DFT results

[r²SCAN] an extra Tl atom in amorphous Al2O3, charge +1, mean over cells (remark: a learned potential made the glass): Q_Bader(Tl) at the saddle point of the migration path = 0.66 e, M_tot (migration transition state) = 0.0 μ_B, minimum Tl–neighbour separation at the saddle point of the migration path = 2.36 Å, elastic strain energy of the glass network at the migration transition state = 4.22 eV